Calculated properties

Within PBEsol, Zn4K2Cs2Sb3P (Cm, No. 8) is found to have an enthalpy of mixing ΔH_mix from the P-3m1 end members CsKZn2Sb2 and CsKZn2P2 of 24.81 meV atom⁻¹.

Within HSE06, Zn2KCsSbP (C2/m, No. 12) (remark: doubtful: it includes the strain energy of another functional's geometry) is found to have an enthalpy of mixing ΔH_mix from the P-3m1 end members CsKZn2Sb2 and CsKZn2P2 of 20.82 meV atom⁻¹.